{"formula": "aluminum nitride", "case": "Pt substituting for Al (Pt_{Al}), charge 0, spin 3/2, about C3v symmetry, nucleus: N with 3 Al at 1.87 to 1.88 Å and 1 Pt at 2.09 Å, 2.09 Å from the atom with the most spin, mean of 3 alike", "xc": "DD-PBE0 on HSE06 geometries", "isotropic ¹⁴N hfcc [MHz]": 7.39, "dipolar hyperfine coupling T of ¹⁴N (A∥ = A_iso + 2T) [MHz]": 3.13, "quadrupolar coupling constant C_Q for nitrogen-14 [MHz]": 2.55, "net unpaired spin inside the atomic Voronoi polyhedron [electrons]": 0.293}
{"formula": "gaseous Ir(Me-amd)(CO)2", "case": "name: dicarbonyl(N,N'-dimethylacetamidinato)iridium", "xc": "binary-encounter-Bethe (BEB) theory on G0W0 levels//ωB97X-D3(BJ)", "remark": "not checked against measurements", "σ_ion (total, electron impact, 50 eV) [Å²]": 27.0, "σ_ion (total, electron impact, 70 eV) [Å²]": 28.8, "σ_ion (total, electron impact, 100 eV) [Å²]": 28.3, "σ_ion (total, electron impact, 200 eV) [Å²]": 22.9, "σ_ion (total, electron impact, 500 eV) [Å²]": 13.7, "σ_ion (total, electron impact, 1000 eV) [Å²]": 8.38}
{"formula": "trigonal Al3Ni2", "sg": "P-3m1", "case": "Na diffusion via vacancies, substitutional on the Al site, paired with V_Al", "xc": "optB86b-vdW on r²SCAN geometries", "remark": "the same calculation in r2SCAN missed its lab check; an upper bound", "activation energy of diffusion at a fixed vacancy concentration [eV]": 0.59}
{"formula": "bare (0001)-oriented α-Al2O3 substrate", "case": "reaction SiCl3* → SiCl2* + Cl* (further dissociation; following Si2Cl6 → SiCl3* + SiCl3*; the grafted Si is bonded to one O of the surface; SiCl3 = trichlorosilyl), periodic surface cell, 1.37 nm²", "xc": "transition-state theory on r²SCAN+rVV10", "remark": "not checked against measurements", "log10 k (s⁻¹) for barrier crossing from the initial state of the path, 100 °C": 11.4, "log10 k (s⁻¹) for barrier crossing from the initial state of the path, 200 °C": 11.7, "log10 k (s⁻¹) for barrier crossing from the initial state of the path, 300 °C": 11.9, "log10 k (s⁻¹) for barrier crossing from the initial state of the path, 400 °C": 12.0}
{"formula": "amorphous SiO2 surface carrying 4.1 × 10¹⁴ OH/cm²", "case": "band of the O-H stretch of hydrogen-bonded OH bonded to Si (one mode per cell) at the reacting site after the step O-H* + (O)2Hf(C5H5)(NMe2)* → (O)3Hf(C5H5)* + HNMe2 (earlier: HfCp(NMe2)3 binds at O-H and loses NMe2 as HNMe2, then the grafted group loses NMe2 as HNMe2 to another O-H), supercell cross-section 1.5 nm²", "xc": "rev-vdW-DF2", "remark": "not checked against measurements; one small patch, and a learned potential made the glass; the product may have lower forms", "IR intensity per cell with the field normal to the surface [km/mol]": 0.0}
{"formula": "gas-phase oxidative-addition pathway from RuCl4 + CH3CH2I to Ru(C2H5)Cl4I", "xc": "ωB97X-V", "remark": "spin-contaminated; a species has a lower, rearranged form; a species is a high-lying triplet, not what would really form", "Hirshfeld charge of the ruthenium atom in the product [e]": 0.56}
{"formula": "the reaction cyclo[CH(Si)CHCHCHCH]* → (Cp)* + Si* on Mo/Si-terminated tetragonal MoSi2(110)", "xc": "harmonic transition-state theory on optB88-vdW//rev-vdW-DF2", "remark": "the same calculation in rev-vdW-DF2 missed its lab check on barriers", "log10 of the rate constant of the forward reaction in s⁻¹ at 200 °C": 10.0, "log10 of the rate constant of the forward reaction in s⁻¹ at 300 °C": 10.6, "log10 of the rate constant of the forward reaction in s⁻¹ at 400 °C": 11.0, "base-10 logarithm of the per-site reverse rate constant in s⁻¹ at 300 °C and unit coverages": 9.1}
{"formula": "bare monoclinic HfO2 (-111) slab", "case": "band of the Hf-Cl stretch of Cl bonded to Hf (one mode per cell) at the reacting site before the step HfCl3* → HfCl2* + Cl* (earlier: HfCl4 dissociates at its bond to Cl), supercell cross-section 1.3 nm²", "xc": "rev-vdW-DF2", "remark": "not checked against measurements", "IR intensity per cell with the field normal to the surface [km/mol]": 30}
{"formula": "amorphous In-Ga-Zn oxide (In:Ga:Zn = 1:1:4)", "case": "Ga atom (bonded to 4 O; 3.13 Å from the defect) at an O vacancy with one H 3.8 Å away (charge -1; as H on metal; the missing O was bonded to 1 In, 1 Ga and 2 Zn; the metals nearest to the vacant site are Zn at 1.6 Å, In at 1.6 Å, Zn at 2.1 Å, Zn at 2.4 Å and Ga at 2.9 Å)", "xc": "DFT (r2SCAN)", "remark": "such values missed their lab check; a learned potential made the glass; it may ionize in a larger cell; metals trap two of the electrons, and in HSE06 such forms are almost never as stable as charge +1", "⁷¹Ga NMR quadrupolar coupling parameter C_Q [MHz]": 7.7, "asymmetry η_Q of the quadrupole coupling tensor": 0.37}
{"formula": "gas-phase abstraction Cu(P(CH3)3)Cp + O → Cu(P(CH2)(CH3)2)Cp + OH", "xc": "PW6B95-D3(BJ)//ωB97X-D3(BJ)", "remark": "the same calculation in ωB97M-V missed its lab check on activation energies; the saddle lies below the separated products", "enthalpy of activation at 298 K (triplet pathway, from separated reactants) [kJ/mol]": -105.0}
{"formula": "the gas-phase ligand exchange TaHI4 + AlH3 → TaH2I3 + AlH2I", "xc": "r²SCAN-D4//ωB97X-D3(BJ)", "remark": "not checked against measurements", "ΔH of reaction at 298 K [kJ/mol]": -19.1}
{"formula": "a-In–Ga–Zn–O with cation ratio In:Ga:Zn = 10:1:1", "case": "O atom (bonded to 3 In and 1 Zn at 2.01 to 2.34 Å), undefected host, quenched structure no. 5", "xc": "DFT (r2SCAN)", "remark": "such values missed their lab check; a learned potential made the glass", "¹⁷O quadrupolar coupling constant C_Q [MHz]": 2.63, "asymmetry η_Q of the quadrupole coupling tensor": 0.49}